Simulation summary

Within DFT-HSE06, a substitutional titanium impurity (TiGe) in germanium-I (neutral) (remark: from a small supercell, whose images affect the defect strongly) is found to have a distance from Ti to Ge (the 4 nearest Ge) of 2.52 Å and a stretching force constant between Ti and Ge (the 4 nearest Ge) of 7.6 eV/Å².